At the hybrid DFT (HSE06) level, interstitial H near the Si(001)/SiO2 interface (7.1 Å into the Si from interface 1, bonded to 2 Si at charge +1, bonded to 1 Si at charge -1) (remark: one site in one model; a metastable level; this method missed its lab check) shows an ε(+1/0) − E_VBM, Si of 0.93 eV, a (+1/0) charge transition level below the CBM of Si of 0.20 eV, a +1/0 trap level above the valence band edge of amorphous SiO2 of 4.54 eV and an E_c − E(+1/0), amorphous SiO2 of 2.93 eV.